DFT (LDA) gives the Ti-Pd-Pt-In compound Ti$_3$Pd$_2$PtIn$_3$ (P$\bar{6}$2m) a calculated band gap of 0.00 eV.
DFT-HSE06 gives the (1 1 0) surface plane of Sc-Zr-Ru-Co compound ScZrRuCo (P4mm) (4.5 Å film) (remark: doubtful) a work function of 3.76 eV.
DFT-r2SCAN predicts that a neutral Si-on-B antisite in LaMn2BSi2 (P4/mmm) (24-atom cell) has a mean outward shift of the defect site's first shell of neighbours of 0.126 Å and a largest shift of a host atom of 0.126 Å.
DFT-HSE06 gives substitutional F on the O site ($\mathrm{F_{O}}$) (site 3 of 4) in LTB (I4$_1$cd) (1 in 28) (remark: doubtful: a label or description may not fit the structure that was computed) a mean distance from the doped site to its 2 nearest neighbours of 1.673 Å.
r²SCAN+SOC predicts that substitutional Ge on the Ga site ($\mathrm{Ge_{Ga}}$) in Ta$_2$GaC MAX phase (P6$_3$/mmc) (1 in 8) (remark: doubtful: it includes the strain energy of another functional's geometry) has a substitution energy of 0.39 eV.
DFT-r2SCAN gives the Co-Ni-Cu compound CoNi$_4$Cu$_3$ (P1) a density of states within about 0.4 eV of the Fermi level of 0.873 states/eV per atom, a spin polarisation near the Fermi level of -62.84 % and a largest spin moment on one atom of 1.938 μB.
SevenNet-l3i5 (machine-learned potential) gives the Y-Pt-Cu compound Y$_2$Pt$_3$Cu (P6$_3$/mmc) an elastic constant C44 of 24.48 GPa, a Poisson's ratio (Hill average) of 0.374, a longitudinal speed of sound in a polycrystal of 3.900 km/s, a transverse speed of sound in a polycrystal of 1.747 km/s and an elastic Debye temperature of 221.6 K.
r²SCAN+rVV10 gives a neutral vacancy on the Si sublattice ($\mathrm{V_{Si}}$) (site 2 of 4) in Ge$_5$Si$_2$ (Cm) (42-atom cell, Ge-rich) (remark: doubtful: it includes the strain energy of another functional's geometry) a formation energy of 3.01 eV.